At the LAK level, monoclinic CaN₂O₄SrTa₂ [No. 6] (remark: doubtful: it includes the strain energy of another functional's geometry) shows a formation energy of -2.71 eV/atom. At the HSE level, Mg_Pd (site 1 of 2) in D022 Pd₃Ta [No. 139] (1/27 substitution) shows a density of states within about 0.4 eV of the Fermi level of 0.285 states/eV per atom. According to r²SCAN, Ti_Hf in hexagonal Hf₂Zr₇ [No. 189] (1/6 substitution) has a substitution energy of 0.07 eV. At the HSE level, orthorhombic Al₆CoGa₂(010) [No. 71] (t_film = 11.9 Å) shows a calculated band gap of 0.00 eV. At the GGA-PBEsol level, trigonal CdO₃Sr₂(112̄0) [No. 164] (t_film = 10.6 Å) shows a surface energy of 1.11 J/m2. At the PET-OMAD-S (machine-learned potential) level, orthorhombic CuHfS₃Tl(110) [No. 63] (t_film = 10.6 Å) shows a surface energy of 0.55 J/m2. At the DFT-LDA level, Sb substituting for Te (next to 4 Zn) in HgZn2S2Te [P3m1] (1 in 8) (remark: doubtful) shows a net spin moment of the cell of 0.000 μB and a largest spin moment on one atom of 0.000 μB. At the DFT-LDA level, O substituting for N (1-fold site) in LiN3 [R-3m] (1 in 24) (remark: doubtful: the cell's symmetry or starting geometry may have kept it from a lower structure) shows a largest spin moment on one atom of 0.329 μB.